Computed values

SrCaSc2Sb2O2 in Pmm2 by WC -> formation energy from the elements -2.2 eV atom⁻¹